r²SCAN ΔSCF gives a complex of a Ti dopant on a Hf site and a P dopant on a Si site in HfSiO₄ in I4₁/amd (charge +1, atom: P with 4 O at 1.53 to 1.55 Å, part of the defect) (remark: such values missed their lab check, which had only other elements) a P 2p binding energy minus that of phosphorus substituting for silicon in charge state +1 of -0.21 eV, an initial-state P 2p binding-energy shift with respect to the P_Si defect with charge +1 of -0.17 eV and a final-state screening term in ΔEB(P 2p) relative to P_Si(q = +1) of -0.04 eV.

r2SCAN gives Al diffusion along the Σ3(111)[11̄0] symmetric tilt GB in fcc Ir (remark: this method missed its lab check) an Em(Al_Ir–V_Ir) along [11̄0] of 2.45 eV and an Em(Al_Ir–V_Ir) along [112̄] of 2.45 eV.

HSE06 on r²SCAN+rVV10 geometries predicts that polar Pca2₁ ZrO₂ containing La on 6.25% of cation sites together with compensating O-site vacancies on 1.56% of O sites ((001) epitaxial film, biaxial strain of -3%, alloy modelled by one Zr₃₀La₂O₆₃ SQS, spatially uniform switching by oxygen transit through the metal planes, via Pbcm) (remark: not checked against measurements) has a polarisation switching barrier of 118.3 meV per formula unit.

r²SCAN on r²SCAN+rVV10 geometries predicts that reacted CF2 (split into CF (on Al and O) and F (on Al)) on amorphous Al2O3 with 7.2 F per nm² (coverage 0.90 per nm²) (remark: one small patch, and a learned potential made the glass; the surface is metastable, as it has a lower form; other products may be lower) has a change in vacuum level on adsorption (after minus before) of 0.42 eV.

harmonic transition-state theory on r²SCAN+rVV10//rev-vdW-DF2 predicts that the reaction Al(CH3)2(Cp)* → Al(CH3)(Cp)* + CH3* on Al-terminated NiAl(100) (remark: the same calculation in rev-vdW-DF2 missed its lab check on barriers) has a reactive sticking coefficient at 300 °C (log10) of 0.0.

HSE06 gives a complex of the N self-interstitial and a Sc dopant on a Ga site in GaN (total magnetic moment 1 μB for q = 0 and 0 μB for q = -1) (remark: such values missed their lab check) a lattice relaxation energy in charge state 0, starting from the relaxed structure of charge state -1 of 0.97 eV, a Huang–Rhys S of the final charge state 0 after a vertical transition at the geometry of charge state -1 of 34, an effective phonon frequency ħΩ for charge state 0 in the 0/-1 configuration coordinate diagram of 25 meV, a lattice relaxation energy in charge state -1, starting from the relaxed structure of charge state 0 of 0.88 eV, a Huang–Rhys S of the final charge state -1 after a vertical transition at the geometry of charge state 0 of 19 and an effective phonon frequency ħΩ for charge state -1 in the 0/-1 configuration coordinate diagram of 43 meV.

r2SCAN gives an O atom (bonded to 3 In and 1 Zn; 3.20 Å from the defect) at interstitial H (charge -1; as H on metal; nearest metals Zn at 1.7 Å, In at 1.9 Å, In at 3.1 Å, Zn at 3.2 Å and In at 3.2 Å) in amorphous oxide with a metal composition of In:Ga:Zn = 4:1:1 (remark: not checked against measurements; a learned potential made the glass; usually not the lowest form at this charge; without the cell's charged background, about 0.2 eV higher per unit of positive charge; with the core hole its sign may differ) an initial-state O 1s core-level binding energy shift relative to the O average in the defect-free film of -0.65 eV and an O 1s binding energy shift in the initial-state approximation, relative to the same atom without the defect of -0.03 eV.

G0W0@ωB97X-D3(BJ)//ωB97X-D3(BJ) predicts that gaseous SiF3(OAc) (name: (acetato)trifluorosilane) has a negative of the energy of occupied level 13 relative to vacuum, counted from the highest, degenerate levels grouped of 18.6 eV, a negative of the energy of occupied level 14 relative to vacuum, counted from the highest, degenerate levels grouped of 18.7 eV and a negative of the energy of occupied level 15 relative to vacuum, counted from the highest, degenerate levels grouped of 20.0 eV.

r2SCAN gives an O atom (bonded to 2 In and 2 Ga; 3.90 Å from the defect) at an O vacancy holding two H (charge +2; as one H on metal and a hydroxyl; the missing O was bonded to 2 In and 1 Ga; nearest metals Ga at 1.8 Å, In at 2.3 Å, In at 2.9 Å, In at 3.7 Å and Ga at 3.7 Å) in amorphous ternary oxide containing indium and gallium in a mole ratio of 1 to 1 (remark: not checked against measurements; a learned potential made the glass; without the cell's charged background, about 0.2 eV higher per unit of positive charge; with the core hole its sign may differ) an initial-state O 1s core-level binding energy shift relative to the O average in the defect-free film of 0.54 eV and an O 1s binding energy shift in the initial-state approximation, relative to the same atom without the defect of 0.56 eV.

RPBE predicts that Nb at the Σ11 (113)[1-10] symmetric tilt grain boundary in fcc Cu (one solute atom per 0.85 nm²) (remark: the same calculation in r2SCAN missed its lab check) has a segregation energy at the most stable site, relative to a substitutional site in bulk Cu (negative = favorable segregation) of -0.23 eV.

r²SCAN on r²SCAN+rVV10 geometries gives a freestanding Ga₂O₃ membrane with (100) faces and 6 cation layers, taken from the β polymorph (C2/m) (indexed on a 12.2 × 3.0 × 5.8 Å cell, 2×1 cell, bare, doped with 2 N for O and 1 O vacancy per 35 Å² cell, dopants in the second cation layer) (remark: the same calculation in r2SCAN+rVV10 missed its lab check) a segregation energy relative to the middle of the film (negative if favorable) of 0.379 eV per N.

PBEsol ΔSCF on r²SCAN+rVV10 geometries predicts that a surface Hf atom (bonded to 7 O; 2.6 Å below the adsorbate-free surface's top heavy atom) beside intact adsorbed Ta(NMe2)5 on amorphous HfO2 with 6.7 OH per nm² (coverage 0.84 per nm²) (remark: its lab check passed, but had no case like this; one small patch, and a learned potential made the glass; its calibration, in a metal, may not carry over; a bond of the surface opens; less sure for a transition metal in a compound) has a binding energy Eb of the hafnium 4f7/2 level with respect to the vacuum level of the surface without adsorbates (calibrated to one measured line) of 20.65 eV.

r²SCAN-D4/SMD//B3LYP-D4 gives NH₂O⁻-mediated Si–Ge bond scission in the SiGe model cluster SiH(GeH₃)₂-GeH₃ in water (plus 3 explicit H2O, etchant conc. 1 M, proceeding associatively) (remark: this method missed its lab check; no saddle was found, so a constrained structure stands in for it) a first transition-state free energy referenced to the reactants at infinite separation (silicon–oxygen bond formation, 25 °C) of 32.1 kJ mol⁻¹ and a G_rel(TS2) at 25 °C (Si–Ge bond rupture, isolated reactants = 0) of 47.6 kJ mol⁻¹.

RPBE on rescaled r²SCAN geometries gives O bound to the V vacancy in VC in Fm3̄m (O coordinated to 5 V, host C in off-lattice positions, vacancy formation energy included, O referenced to O₂ gas and removed V to elemental V) (remark: not checked against measurements; run without spin, though r2SCAN would give the crystal moments) an E_sol (no ZPE) of 1.03 eV and a ZPE-corrected solution energy (ZPE from r2SCAN) of 1.05 eV.

HISS gives a vacant oxygen site near the boundary between the Al₂O₃ overlayer and gallium-terminated GaAs(001) (0.1 Å into the amorphous Al2O3 from interface 2, the lower cation-terminated (001) face of GaAs against Al2O3, at a site bonded to 1 Al + 2 Ga) (remark: one site in one model; shallow levels aren't counted; a lower structure may be missing) a stable charge state at the VBM of GaAs of 2 e and a stable charge state at the CBM of GaAs of 0.00 e.

r²SCAN+rVV10 on rescaled r²SCAN geometries predicts that the V_N–B complex in V₂N in P3̄1m (energetically most favorable N site, B adjacent to 6 V) (remark: not checked against measurements; the lowest interstitial has a host atom off its site, which may take a high barrier to reach; in the undisturbed crystal it would dissolve less, bind to vacancies more strongly and perhaps move faster) has a binding energy of interstitial boron to the vacancy excluding ZPE (positive for attraction) of 2.10 eV and a zero-point-corrected vacancy binding energy E_bind of interstitial B (ZPE from r2SCAN, positive when binding is favorable) of 2.10 eV.